r2SCAN+rVV10 predicts that a (0001)-oriented surface of GdO in P3m1 has a surface energy of 0.55 J/m2. r²SCAN predicts that a (11-22)-oriented surface of La3InTh2N4 in P63/mmc has a surface energy of 1.02 J/m2. r²SCAN predicts that a (110)-oriented surface of ordered In0.625Ga0.375N in P-4 has a surface energy of 1.65 J/m2. r2SCAN+rVV10 predicts that a (010)-oriented surface of Mg3Si4O10F2 in Cc has a surface energy of 1.96 J/m2. r²SCAN gives a (151)-oriented surface of Y2PdSn6 in Cmmm a surface energy of 0.84 J/m2. r²SCAN predicts that the (010) surface of Y5Ge4 in Cmce has a surface energy of 1.25 J/m2. r²SCAN predicts that a (110)-oriented surface of argutite (GeO2) has a surface energy of 1.15 J/m2. r²SCAN gives a (01-18)-oriented surface of Cu15TaNb4S20 in R3m (remark: may be polar) a surface energy of 0.61 J/m2. r2SCAN+rVV10 predicts that a (01-18)-oriented surface of CsNO3 in R-3c (remark: perhaps lowered by a distortion) has a surface energy of 0.11 J/m2. r²SCAN predicts that the (10-1) surface of Na2In2Te3 in C2/m has a surface energy of 0.27 J/m2. r²SCAN predicts that a (0001)-oriented surface of Hf4In3C2 in P3m1 has a surface energy of 0.74 J/m2. r²SCAN predicts that a (110)-oriented surface of Mg3B2N4 in I213 has a surface energy of 1.16 J/m2. r2SCAN+rVV10 predicts that a (011)-oriented surface of ZnGaAlTeSe3 in P1 has a surface energy of 0.56 J/m2. r2SCAN+rVV10 gives a (111)-oriented surface of Sr4PtBO3N in P4/nmm a surface energy of 0.84 J/m2. r²SCAN predicts that a (10-1)-oriented surface of Ti5Re3OsPd in Pm has a surface energy of 2.87 J/m2. r²SCAN predicts that a (0001)-oriented surface of Ti4Ag2Au3C3 in P63/mmc has a surface energy of 0.91 J/m2. r2SCAN+rVV10 gives a (111)-oriented surface of (CO2)(TeF6) in P2/m a surface energy of 0.13 J/m2. r2SCAN+rVV10 gives a (10-11)-oriented surface of KBaPdTaO6 in R3m (remark: may be polar) a surface energy of 1.22 J/m2. r²SCAN predicts that a (100)-oriented surface of LaAl2As3 in Cmc21 has a surface energy of 0.58 J/m2. r2SCAN+U+rVV10 predicts that a (11-1)-oriented surface of Cu2O in C2/m (remark: may be polar) has a surface energy of 1.12 J/m2. r2SCAN+rVV10 predicts that a (201)-oriented surface of Cs2Cd6Te7 in P42nm (remark: perhaps lowered by a distortion) has a surface energy of 0.36 J/m2. r²SCAN gives the (10-11) surface of Hf9Mo4P in P63/mmc a surface energy of 2.34 J/m2. r²SCAN gives a (110)-oriented surface of MnNi12Ga2Sb in I4/mmm a surface energy of 2.06 J/m2. r²SCAN gives a (112)-oriented surface of HfIr in Cmcm (remark: perhaps lowered by a distortion) a surface energy of 2.15 J/m2. r2SCAN+rVV10 gives a (10-10)-oriented surface of wurtzite InSb a surface energy of 0.48 J/m2. r²SCAN predicts that a (100)-oriented surface of NaLaTi2O6 in Pmc21 has a surface energy of 1.00 J/m2. r²SCAN gives a (001)-oriented surface of Zr2Ag2Al in I4/mmm a surface energy of 0.96 J/m2. r2SCAN+U+rVV10 gives the (010) surface of Cs2W2O7 in P21/c a surface energy of 0.30 J/m2. r²SCAN predicts that a (100)-oriented surface of PrNi2Sb2 in P4/nmm (spin-restricted) has a surface energy of 0.86 J/m2. r2SCAN+rVV10 gives a (001)-oriented surface of Th4Ge3Bi in I4/mmm a surface energy of 0.99 J/m2. r2SCAN+rVV10 predicts that the (105) surface of Ca3SnTe4 in I4/mmm has a surface energy of 0.55 J/m2. r²SCAN gives the (001) surface of Li4SrO in Pmmm a surface energy of 0.47 J/m2.